Computed values

Calculations on the (001) surface of CrAl12 (Im-3) (7.5 Å thick) with r2SCAN meta-GGA yield a mean NN distance of 2.655 Å, a slab thickness between the outermost nuclei of 6.318 Å and a minimum interatomic distance of 2.632 Å.

Calculations on the (010) surface of ScWO4 (Cmmm) (10.4 Å thick) with r2SCAN meta-GGA yield a mean NN distance of 1.965 Å, a slab thickness between the outermost nuclei of 9.548 Å and a minimum interatomic distance of 1.912 Å.

With DFT (PBEsol), we obtain for the (11-20) surface of Co2Ni2InSb (P-6m2) (4.2 Å thick) (remark: not the ground state) a mean NN distance of 2.491 Å, a slab thickness between the outermost nuclei of 3.261 Å and a minimum interatomic distance of 2.449 Å.

Calculations on the (010) surface of V9Ir (C2/m) (6.3 Å film) with r2SCAN meta-GGA yield a mean NN distance of 2.501 Å, a slab thickness between the outermost nuclei of 4.241 Å and a minimum interatomic distance of 2.476 Å.

With HSE06 hybrid DFT, we obtain for the (101) surface of Ag2CdI4 (I-42m) (5.7 Å film) a mean NN distance of 2.750 Å, a slab thickness between the outermost nuclei of 4.476 Å and a minimum interatomic distance of 2.742 Å.

Calculations on the (100) surface of V3W3Mo2 (Immm) (6.1 Å film) with r2SCAN meta-GGA yield a mean NN distance of 2.468 Å, a slab thickness between the outermost nuclei of 5.084 Å and a minimum interatomic distance of 2.337 Å.

With HSE06 hybrid DFT, we obtain for the (100) surface of BeZn2SSe2 (Imm2) (3.8 Å thick) a mean NN distance of 2.199 Å, a slab thickness between the outermost nuclei of 3.360 Å and a minimum interatomic distance of 1.982 Å.

With r2SCAN meta-GGA, we obtain for the (100) surface of Cs2PtHgBr6 (I4/mmm) (7.8 Å thick) a mean NN distance of 2.711 Å, a slab thickness between the outermost nuclei of 6.778 Å and a minimum interatomic distance of 2.446 Å.